Computed values

Task: estimate the RPBE on rescaled r2SCAN geometries result for an excess oxygen atom in a-Ti37Al27C36 (mean over cells, without zero-point energy) (remark: not checked against measurements; the glass itself settled at a site, which makes this unsure; a site's energy may be too low, if the glass itself settled; a most stable site has a host atom moved to another place, and a lower one may have been missed; for H in metallic glasses such barriers are mostly above the measured ones; a learned potential made the glass).
Answer: activation energy of diffusion 1.46 eV